DFT results

| crystal | symmetry | functional | result |
|---|---|---|---|
| Pd8Ga | I4/mmm | r²SCAN | Vzz at the Ga nucleus 1.49 ×10²¹ V/m²; asymmetry parameter η of the Ga EFG tensor 0.00; magnitude of e²qQ/h at the Ga site 6.15 MHz; highest pure quadrupole resonance frequency of gallium 3.07 MHz |
| SrCmIO₆ | No. 163 | r²SCAN | E_above_hull 27 meV atom⁻¹; cohesive energy Ec 4.61 eV atom⁻¹; calculated density 6.57 g/cc; total magnetic moment 0.00 μB per formula unit; SOC-corrected formation energy -1.940 eV atom⁻¹ |